Computed values

Task: estimate the a calculation of effective masses (r2SCAN on HSE06's structure, without spin-orbit coupling) result for NaSrSb (#62).
Answer: mean hole mass 0.67 mₑ, density-of-states mass of the electrons 1.37 mₑ, electron mass in the lightest direction 0.40 mₑ, electron mass in the heaviest direction 1.52 mₑ, electrons' distance to the next band at their edge 0.00 eV and density-of-states mass of the holes 1.03 mₑ

Q: What does r2SCAN+rVV10, averaged at 300 K give for antimony selenide iodide (#62)?
A: The mean hole mass is 1.214 mₑ.